DFT results

Crystal, System, Functional, Remark, Result
a-In–Ga–Zn–O with cation ratio In:Ga:Zn = 1:3:2, "O atom (bonded to 1 In, 2 Ga and 1 Zn; 3.58 Å from the defect) at an O vacancy (charge +2; the missing O was bonded to 3 Ga and 1 Zn; nearest metals Ga at 2.1 Å, Ga at 2.3 Å, Ga at 2.3 Å, Zn at 2.4 Å and Ga at 3.0 Å)", HSE06 on r²SCAN geometries, such values missed their lab check; a learned potential made the glass, ¹⁷O C_Q 3.52 MHz
amorphous In-Ga-Zn oxide (In:Ga:Zn = 1:4:1), "O atom (bonded to 1 In, 1 Ga and 1 Zn; 2.94 Å from the defect) at interstitial H (charge -1; as H on metal; nearest metals Zn at 1.7 Å, In at 1.8 Å, Ga at 2.8 Å, Ga at 2.9 Å and Ga at 3.4 Å)", LAK on r²SCAN geometries, such values missed their lab check; a learned potential made the glass; usually not the lowest form at this charge, ¹⁷O C_Q 5.50 MHz
a-In-Ga-O (cation ratio In:Ga = 1:5), "O atom (bonded to 1 In and 2 Ga at 1.83 to 2.12 Å) (the higher in coupling of 2 such), pristine structure from quench run 7", HSE06 on r²SCAN geometries, such values missed their lab check; a learned potential made the glass, ¹⁷O C_Q 5.62 MHz
amorphous In-Ga-Zn oxide (In:Ga:Zn = 2:1:1), "O atom (bonded to 2 In and 1 Zn; 3.25 Å from the defect) at interstitial H (charge -1; as a hydroxyl; nearest metals Zn at 2.4 Å, Zn at 2.4 Å, Ga at 2.8 Å, In at 2.9 Å and Ga at 3.0 Å)", HSE06 on r²SCAN geometries, "such values missed their lab check; a learned potential made the glass; it may ionize in a larger cell; metals trap two of the electrons, and in HSE06 such forms are almost never as stable as charge +1", ¹⁷O C_Q 5.15 MHz
a-In-Zn-O (cation ratio In:Zn = 5:1), "O atom (bonded to 3 In; 3.87 Å from the defect) at interstitial H (charge -1; as H on metal; nearest metals In at 1.8 Å, In at 2.2 Å, In at 2.8 Å, In at 3.0 Å and In at 3.3 Å)", HSE06 on r²SCAN geometries, such values missed their lab check; a learned potential made the glass; the structure isn't a minimum in HSE06; usually not the lowest form at this charge, ¹⁷O C_Q 5.85 MHz
a-In–Ga–Zn–O with cation ratio In:Ga:Zn = 2:1:2, "O atom (bonded to 3 In and 1 Zn; 3.42 Å from the defect) at an O vacancy (charge +2; the missing O was bonded to 2 In and 1 Ga; nearest metals Ga at 2.0 Å, In at 2.2 Å, In at 2.5 Å, Ga at 3.3 Å and Zn at 3.6 Å)", HSE06 on r²SCAN geometries, such values missed their lab check; a learned potential made the glass; includes a lasting rearrangement of the glass, ¹⁷O C_Q -1.37 MHz
a-In-Zn-O (cation ratio In:Zn = 2:1), "O atom (bonded to 3 In; 2.65 Å from the defect) at interstitial H (charge -1; as a hydroxyl; nearest metals In at 2.6 Å, In at 2.8 Å, In at 2.8 Å, In at 2.8 Å and In at 3.2 Å)", r2SCAN meta-GGA, "such values missed their lab check; a learned potential made the glass; it may ionize in a larger cell; metals trap two of the electrons, and in HSE06 such forms are almost never as stable as charge +1; includes a lasting rearrangement of the glass", ¹⁷O C_Q 4.66 MHz; EFG asymmetry parameter η 0.47
a-In–Ga–Zn–O with cation ratio In:Ga:Zn = 2:1:3, "O atom (bonded to 1 In, 1 Ga and 2 Zn at 1.85 to 2.33 Å), pristine structure from quench run 4", HSE06 on r²SCAN geometries, such values missed their lab check; a learned potential made the glass, ¹⁷O C_Q 2.35 MHz
amorphous In-Ga-Zn oxide (In:Ga:Zn = 1:2:1), "O atom (bonded to 1 In and 2 Ga; 3.59 Å from the defect) at an O vacancy (charge 0; the missing O was bonded to 1 In, 1 Ga and 1 Zn; nearest metals Ga at 1.7 Å, Zn at 1.7 Å, In at 2.9 Å, Ga at 3.1 Å and Ga at 3.2 Å)", HSE06 on r²SCAN geometries, such values missed their lab check; a learned potential made the glass; includes a lasting rearrangement of the glass, ¹⁷O C_Q 4.92 MHz
amorphous Ga-Zn oxide (Ga:Zn = 2:1), "O atom (bonded to 3 Ga at 1.84 to 1.93 Å) (the lower in coupling of 2 such), defect-free, quenched sample 5", HSE06 on r²SCAN geometries, such values missed their lab check; a learned potential made the glass, ¹⁷O C_Q 5.49 MHz
a-In-Ga-O (cation ratio In:Ga = 2:1), "O atom (bonded to 2 In and 1 Ga at 1.82 to 2.22 Å), pristine structure from quench run 4", r2SCAN meta-GGA, "such values missed their lab check; a learned potential made the glass; the sign means little, as η is near 1", ¹⁷O C_Q -6.05 MHz; EFG asymmetry parameter η 0.92
amorphous InGaZnO4, "O atom (bonded to 3 Ga; to 1 In and 2 Ga without the defect; 3.70 Å from the defect) at an O vacancy with one H 3.4 Å away (charge -1; as H on metal; the missing O was bonded to 3 In and 1 Ga; the metals nearest to the vacant site are Ga at 1.5 Å, Zn at 1.9 Å, Ga at 2.2 Å, Zn at 3.2 Å and Ga at 3.3 Å)", r2SCAN meta-GGA, "such values missed their lab check; a learned potential made the glass; metals trap two of the electrons, and in HSE06 such forms are almost never as stable as charge +1", ¹⁷O C_Q 4.51 MHz; EFG asymmetry parameter η 0.34
a-In–Ga–Zn–O with cation ratio In:Ga:Zn = 10:1:1, "O atom (bonded to 4 In at 2.10 to 2.29 Å), pristine structure from quench run 7", HSE06 on r²SCAN geometries, such values missed their lab check; a learned potential made the glass, ¹⁷O C_Q 1.71 MHz
a-In-Ga-O (cation ratio In:Ga = 3:1), "O atom (neighbours Ga at 1.86 Å (which has 5 O), Ga at 1.87 Å (5 O), In at 2.18 Å (5 O); 3.97 Å from the defect) at interstitial H (charge -1; as H on metal; nearest metals In at 1.8 Å, In at 1.9 Å, Ga at 2.8 Å, In at 3.1 Å and In at 3.4 Å)", LAK on r²SCAN geometries, such values missed their lab check; a learned potential made the glass; usually not the lowest form at this charge, ¹⁷O C_Q 5.16 MHz; EFG asymmetry parameter η 0.34
amorphous In-Ga oxide (In:Ga = 1:1), "O atom (bonded to 1 In and 2 Ga at 1.83 to 2.21 Å), defect-free, quenched sample 6", HSE06 on r²SCAN geometries, such values missed their lab check; a learned potential made the glass, ¹⁷O C_Q 6.87 MHz
a-Ga-Zn-O (cation ratio Ga:Zn = 1:2), "O atom (bonded to 1 Ga and 2 Zn; 3.68 Å from the defect) at an O vacancy (charge 0; the missing O was bonded to 1 Ga and 2 Zn; nearest metals Ga at 1.5 Å, Zn at 1.5 Å, Zn at 2.1 Å, Ga at 3.2 Å and Zn at 3.4 Å)", LAK on r²SCAN geometries, "such values missed their lab check; a learned potential made the glass; the sign means little, as η is near 1", ¹⁷O C_Q -3.99 MHz
amorphous Ga2O3, "O atom (neighbours Ga at 1.78 Å (which has 4 O), Ga at 1.86 Å (4 O), Ga at 2.10 Å (5 O); 2.37 Å from the defect) at an O vacancy holding one H (charge +1; as H on metal; the missing O was bonded to 3 Ga; nearest metals Ga at 1.9 Å, Ga at 2.2 Å, Ga at 2.2 Å, Ga at 3.2 Å and Ga at 3.4 Å)", r2SCAN meta-GGA, such values missed their lab check; a learned potential made the glass, ¹⁷O C_Q 5.57 MHz; EFG asymmetry parameter η 0.64
a-In–Ga–Zn–O with cation ratio In:Ga:Zn = 3:1:2, "O atom (bonded to 2 In and 2 Zn; 3.37 Å from the defect) at interstitial H (charge -1; as a hydroxyl; nearest metals In at 2.5 Å, In at 2.6 Å, Zn at 2.6 Å, Zn at 2.7 Å and Zn at 2.7 Å)", LAK on r²SCAN geometries, "such values missed their lab check; a learned potential made the glass; metals trap two of the electrons, and in HSE06 such forms are almost never as stable as charge +1; includes a lasting rearrangement of the glass", ¹⁷O C_Q -2.03 MHz
a-In-Zn-O (cation ratio In:Zn = 1:3), "O atom (bonded to 4 Zn at 1.91 to 2.03 Å), pristine structure from quench run 5", r2SCAN meta-GGA, such values missed their lab check; a learned potential made the glass, ¹⁷O C_Q 1.12 MHz; EFG asymmetry parameter η 0.32
amorphous Ga-Zn oxide (Ga:Zn = 1:1), "O atom (bonded to 2 Ga and 1 Zn; 3.55 Å from the defect) at an O vacancy (charge 0; the missing O was bonded to 1 Ga and 3 Zn; nearest metals Zn at 1.5 Å, Zn at 1.6 Å, Zn at 1.9 Å, Ga at 1.9 Å and Zn at 3.7 Å)", HSE06 on r²SCAN geometries, "such values missed their lab check; a learned potential made the glass; the sign means little, as η is near 1", ¹⁷O C_Q -4.66 MHz
a-In-Zn-O (cation ratio In:Zn = 1:2), "O atom (bonded to 3 In and 1 Zn; to 2 In and 1 Zn without the defect; 2.41 Å from the defect) at an O vacancy holding two H (charge +2; as one H on metal and a hydroxyl; the missing O was bonded to 2 In and 1 Zn; nearest metals Zn at 1.9 Å, In at 2.0 Å, In at 2.0 Å, In at 3.2 Å and Zn at 3.9 Å)", HSE06 on r²SCAN geometries, such values missed their lab check; a learned potential made the glass, ¹⁷O C_Q -4.39 MHz
a-In–Ga–Zn–O with cation ratio In:Ga:Zn = 1:1:2, "O atom (bonded to 1 In and 3 Zn; 2.78 Å from the defect) at an O vacancy holding two H (charge 0; as two H on metals; the missing O was bonded to 2 In and 2 Zn; nearest metals Zn at 1.8 Å, In at 2.2 Å, In at 2.4 Å, Zn at 2.6 Å and Ga at 3.3 Å)", r2SCAN meta-GGA, such values missed their lab check; a learned potential made the glass, ¹⁷O C_Q 3.00 MHz; EFG asymmetry parameter η 0.25
amorphous In-Ga-Zn oxide (In:Ga:Zn = 3:2:1), "O atom (bonded to 3 In; 3.19 Å from the defect) at an O vacancy holding one H (charge -1; as H on metal; the missing O was bonded to 1 In, 1 Ga and 2 Zn; nearest metals Ga at 1.8 Å, Zn at 2.1 Å, In at 2.4 Å, Zn at 2.7 Å and Ga at 3.2 Å)", LAK on r²SCAN geometries, "such values missed their lab check; a learned potential made the glass; it may ionize in a larger cell; metals trap two of the electrons, and in HSE06 such forms are almost never as stable as charge +1", ¹⁷O C_Q 5.08 MHz
a-In-Zn-O (cation ratio In:Zn = 1:1), "O atom (bonded to 1 In and 3 Zn; 3.93 Å from the defect) at interstitial H (charge -1; as a hydroxyl; nearest metals Zn at 2.5 Å, Zn at 2.5 Å, In at 2.6 Å, In at 2.9 Å and In at 3.1 Å)", HSE06 on r²SCAN geometries, "such values missed their lab check; a learned potential made the glass; it may ionize in a larger cell; metals trap two of the electrons, and in HSE06 such forms are almost never as stable as charge +1; includes a lasting rearrangement of the glass", ¹⁷O C_Q -0.79 MHz
a-Ga-Zn-O (cation ratio Ga:Zn = 1:5), "O atom (bonded to 1 Ga and 3 Zn at 1.88 to 2.08 Å) (the lower in coupling of 2 such), pristine structure from quench run 5", HSE06 on r²SCAN geometries, such values missed their lab check; a learned potential made the glass, ¹⁷O C_Q -2.53 MHz
amorphous In-Ga-Zn oxide (In:Ga:Zn = 5:1:6), "O atom (bonded to 3 In; 2.85 Å from the defect) at an O vacancy holding one H (charge +1; as H on metal; the missing O was bonded to 3 In and 1 Ga; nearest metals Ga at 1.7 Å, In at 2.4 Å, In at 2.4 Å, In at 2.8 Å and Zn at 3.5 Å)", r2SCAN meta-GGA, such values missed their lab check; a learned potential made the glass, ¹⁷O C_Q 5.23 MHz; EFG asymmetry parameter η 0.48
amorphous In-Zn oxide (In:Zn = 1:5), "O atom (bonded to 2 In and 1 Zn at 1.86 to 2.17 Å), defect-free, quenched sample 6", HSE06 on r²SCAN geometries, such values missed their lab check; a learned potential made the glass, ¹⁷O C_Q 5.02 MHz
a-In–Ga–Zn–O with cation ratio In:Ga:Zn = 2:3:1, "O atom (bonded to 2 In and 2 Zn; 3.97 Å from the defect) at an O vacancy (charge 0; the missing O was bonded to 2 In, 1 Ga and 1 Zn; nearest metals In at 1.9 Å, Ga at 2.2 Å, Zn at 2.4 Å, In at 2.8 Å and Ga at 3.5 Å)", LAK on r²SCAN geometries, such values missed their lab check; a learned potential made the glass, ¹⁷O C_Q 2.06 MHz
a-In-Ga-O (cation ratio In:Ga = 1:2), "O atom (bonded to 2 In and 2 Ga at 1.93 to 2.24 Å), pristine structure from quench run 5", r2SCAN meta-GGA, such values missed their lab check; a learned potential made the glass, ¹⁷O C_Q 1.35 MHz; EFG asymmetry parameter η 0.27
amorphous In-Ga-Zn oxide (In:Ga:Zn = 1:1:4), "O atom (bonded to 4 Zn; 3.12 Å from the defect) at interstitial H (charge -1; as a hydroxyl; nearest metals Zn at 2.5 Å, Zn at 2.7 Å, Zn at 2.8 Å, Zn at 2.8 Å and Ga at 3.0 Å)", r2SCAN meta-GGA, "such values missed their lab check; a learned potential made the glass; metals trap two of the electrons, and in HSE06 such forms are almost never as stable as charge +1", ¹⁷O C_Q -2.24 MHz; EFG asymmetry parameter η 0.32
amorphous In-Ga-Zn oxide (In:Ga:Zn = 5:1:3), "O atom (bonded to 2 In and 2 Zn; 3.14 Å from the defect) at an O vacancy holding one H (charge +1; as H on metal; the missing O was bonded to 2 In and 2 Zn; nearest metals Zn at 1.9 Å, Zn at 2.0 Å, In at 2.2 Å, In at 2.4 Å and Ga at 3.3 Å)", HSE06 on r²SCAN geometries, such values missed their lab check; a learned potential made the glass, ¹⁷O C_Q 2.53 MHz